With GGA-PBE, we obtain for MgMn2Cu13Sn11 [#5] a unit cell dimension a of 12.75 Å, a cell length b of 7.374 Å, a c of 10.36 Å and a lattice angle β of the conventional cell of 90.10 degrees.
Calculations on NbSnC2 [#164] with PET-OMAD-S (machine-learned potential) yield a softest optical mode frequency at q = 0 (negative if unstable) of -147.7 cm⁻¹.
Calculations on ordered Ga0.5Al0.5P0.5Sb0.5 [#119] with GGA-PBEsol yield an E_f of -0.23 eV/atom.
Calculations on TaNbO5 [#26] (uniaxial [100] strain of -4.5%, laterally clamped) with SevenNet-0 (machine-learned potential) yield an energy relative to the unstrained structure of 26.28 meV/atom and a σ_uniaxial (tensile > 0) of -14.06 GPa.